Simulation summary

- tetraphosphorus triselenide (P4Se3) [Pnma]: PET-OMat-S+D3(BJ) (machine-learned potential) V/N 25 Å³ per atom
- TiAg2In [F-43m]: rMS-RPBEl V/N 18 Å³ per atom
- TaWTi2Si4 [Pmm2]: GGA-PBEsol V/N 15 Å³ per atom
- ScPtRh2 [P4/mmm], at 10 GPa: HSE V/N 14 Å³ per atom